First-principles data

orthorhombic TiRuAuPt (Pmmm) was studied in DFT (PBEsol), where its K0 equals 245 GPa. Within hybrid DFT (HSE06), tetragonal BaLaRuO4 (I4mm) is found to have a maximum spin magnetic moment on a single atom of 0.681 μB. Within PET-OMat-S (machine-learned potential), CdHg4Zn3Se8 (R3m) is found to have a lowest zone-centre optic mode frequency (negative when imaginary) of 15.82 cm^-1, a direction-averaged lattice contribution to the thermal conductivity at 300 K of 0.973 W/m-K, a basal-plane (⊥ c) lattice thermal conductivity at T = 300 K of 1.053 W/m-K, a lattice thermal conductivity κL along c at 300 K of 0.811 W/m-K and an average κL at 300 K (isotopically pure) of 0.979 W/m-K. Within hybrid DFT (HSE06), monoclinic SrSnN2O8 (C2/m) is found to have a calculated minimum direct energy gap of 4.689 eV. monoclinic Cu2NiSiO4 (P2/m) was studied in DFT (PBEsol), where its elastic Debye temperature θD equals 554.8 K. Ti8PbGe3 (Imm2) (at 2.5 GPa) was studied in TM, where its calculated energy band gap equals 0.00 eV. monoclinic YScAg4 (C2/m) (ε_biax = +1.5% in the (010) plane) was studied in hybrid DFT (HSE06), where its DOS within ~0.2 eV of EF equals 0.353 states/eV per atom, its strain energy per atom equals 2.751 meV/atom and its average in-plane stress (tensile positive) equals 1.448 GPa. tetragonal TaAsO5 (P4/n) was studied in DFT (LDA), where its average high-frequency dielectric constant equals 4.357, its directionally averaged long-wavelength refractive index equals 2.087 and its birefringence (ne − no) equals 0.031.